| compound | space group | system | functional | result |
|---|---|---|---|---|
| TaW2 | #69 | - | PW91 | density of states within about 0.2 eV of the Fermi level 0.443 states/eV per atom; mean Fermi velocity 7.901 10⁵ m/s |
| MgScGaO4 | #160 | +3% uniaxial strain along [0001] | PBE | mean electron effective mass 0.41 electron masses |